Computed values

Task: estimate the SG4 result for neutral v(Ga) in GaZn2Ir4Ti (P4/mmm) (calculated in a cell of 32 atoms).
Answer: electronic DOS in a window of about ±0.4 eV centered on the Fermi energy 0.402 states/eV per atom

Q: What does BEEF-vdW give for CuPt6Hf (P4/mmm)?
A: The electronic DOS in a window of about ±0.4 eV centered on the Fermi energy is 0.787 states/eV per atom.